CdIn₂SnP₄ [I4̄2m] was studied in DFT (r2SCAN), where its cell volume per atom equals 25.6 Å³ per atom.
Within DFT (r2SCAN), the HfPd₄In₃ (001) surface [I4/mmm] is found to have a surface formation energy of 1.45 J/m².
Within r2SCAN+rVV10, AuRhTe₄ [C2/m] is found to have a G-modulus of 28 GPa and a Young's modulus (Y) of 71 GPa.
Within r2SCAN+rVV10, K₂Zn₃Se₄ [Ibam] is found to have an E_form of -1.05 eV atom⁻¹.
Within DFT (r2SCAN), the PrNi₅Sn (101̄0) surface [P6₃/mmc] is found to have a work function of 4.24 eV.
TmAgMo₂O₈ [P4/nnc] (ISPIN = 1) was studied in DFT (r2SCAN), where its E_form equals -2.33 eV atom⁻¹.
Within r2SCAN+rVV10, orthorhombic BiSbSe₃ is found to have a crystallographic density D_x of 6.73 g/cc, a ΔE vs. competing phases of 5 meV atom⁻¹ and an E_coh of 3.05 eV atom⁻¹.
modified-fluorite ruthenium dioxide was studied in DFT (r2SCAN), where its maximum atomic magnetic moment μ_max equals 0.57 μ_B, its saturation magnetisation μ_0M_s equals 0.00 T, its magnitude of the spin polarization at the Fermi level equals 0.00 % and its lowest energy among non-FM spin configurations, referenced to FM equals -6 meV per magnetic atom.
GdTiSbO₆ [P312] was studied in DFT (r2SCAN) (remark: the magnetic order is undecided), where its net magnetization equals 0.78 Bohr magnetons per atom.
Cs₃SbI [C2/m] was studied in r2SCAN+rVV10, where its net magnetization equals 0.00 Bohr magnetons per atom.
Within hybrid DFT (HSE06), ScSe₃ [P2₁/m] is found to have a calculated band gap of 0.00 eV.
the ThSc₂Fe₉ (101̄7) surface [R3̄m] was studied in DFT (r2SCAN), where its surface formation energy equals 2.08 J/m².
Within DFT (r2SCAN), BaSi₂O₅ (barium disilicate) [Pnma] is found to have an E_form of -3.17 eV atom⁻¹. Experiment gives it a formation enthalpy of -609 kcal/mol (298 K).
Within DD-RSH-CAM with spin-orbit coupling, AsTeS2 [P1] is found to have a calculated band gap of 2.83 eV.
Within DFT (r2SCAN), Li₅Nb₇S₁₄ [C2/c] is found to have a compression modulus of 71 GPa.
Within r2SCAN+rVV10, the CuIn₃P₂S₂ (001) surface [P4̄m2] is found to have a surface formation energy of 0.42 J/m².